HSE06 on r2SCAN+rVV10 geometries predicts that Zn-doped tetragonal (P42/nmc) HfO2 with Zn on 9.38% of cation sites and compensating vacancies on 4.69% of O sites (stress-free, Hf29Zn3O61 SQS supercell, one configuration) (remark: the same calculation in r2SCAN+rVV10 missed its lab check; the tetragonal cell is distorted, and is tetragonal only on average) has an energy relative to the polar Pca21 phase of -33.4 meV per formula unit.

r2SCAN+rVV10//rev-vdW-DF2 gives Al(CH3)2Br/Mo(321) (remark: the same calculation in rev-vdW-DF2 missed its lab check; some starts fell apart, so it may be short-lived) an adsorption energy (negative if bound) of -3.29 eV and a formation energy (against Al(s), HBr(g), CH4(g) and H2(g)) of -3.06 eV.

HSE06 on r2SCAN geometries gives a Zn atom (bonded to 4 O; 3.72 Å from the defect) at interstitial H (charge +1; as a hydroxyl; nearest metals Zn at 2.3 Å, Ga at 2.4 Å, Zn at 2.8 Å, In at 3.0 Å and Ga at 3.1 Å) in InGaZnO4 (amorphous) (remark: such values missed their lab check; a learned potential made the glass; the structure isn't a minimum in HSE06; includes a lasting rearrangement of the glass) a quadrupole coupling C_Q of ⁶⁷Zn of 22.6 MHz.

r2SCAN with HSE06 band edges + a hydrogenic model with r2SCAN's band mass predicts that carbon replacing gallium (C_Ga) in monoclinic gallium sesquioxide (Wyckoff position 4i, 4-fold coordinated by O at 1.85 Å on average, chemical potentials chosen to minimize the formation energy, μ_C = 0 eV and μ_Ga = -2.15 eV referenced to the elements) (remark: not checked against measurements) has a formation energy with Fermi level at valence band top (charge 0) of 3.10 eV.

a collision-limit estimate on CCSD(T)//PBE0-D3(BJ) predicts that the gas-phase reaction VCl3Br → VCl3 + Br (remark: not checked against measurements; the program warned about an electronic state) has a log10 of an upper bound on the high-pressure rate constant in s⁻¹ (200 °C) of -11.5, a log10 of an upper bound on the high-pressure rate constant in s⁻¹ (300 °C) of -6.6 and a log10 of an upper bound on the high-pressure rate constant in s⁻¹ (400 °C) of -3.1.

r2SCAN-D4//ωB97X-D3(BJ) predicts that the electron-attachment-induced cleavage of vapor-phase GeFI2 into neutral GeI2 and the atomic fluorine anion (remark: not checked against measurements) has a thermochemical threshold energy at 0 K of 0.31 eV.

r2SCAN ΔSCF on r2SCAN+rVV10 geometries predicts that a Hf atom (in a molecule with no bond to the surface; bonded to 3 N and 5 C) of intact adsorbed HfCp(NMe2)3 on SiO2 (amorphous, Si-CH3 coverage 4.1 nm⁻²) (coverage 0.69 × 10¹⁴ cm⁻²) (remark: not checked against measurements; one small patch, and a learned potential made the glass; less sure for a transition metal in a compound) has a core-level Hf 4f7/2 binding-energy shift (relative to Hf bonded to 3 N and 5 C in gaseous HfCp(NMe2)3) of -0.63 eV, an initial-state part of the Hf 4f7/2 shift (relative to Hf bonded to 3 N and 5 C in gaseous HfCp(NMe2)3) of -0.06 eV and a final-state (screening) part of the Hf 4f7/2 shift (relative to Hf bonded to 3 N and 5 C in gaseous HfCp(NMe2)3) of -0.57 eV.

RPBE//rev-vdW-DF2 gives SiH3Cl* → SiH3* + Cl* on Si-precovered Ni/Si-terminated NiSi(111) (2.6 Si/nm²) (periodic surface cell of 1.16 square nanometres) (remark: not checked against measurements) a reaction energy (each species adsorbed separately) of -0.77 eV.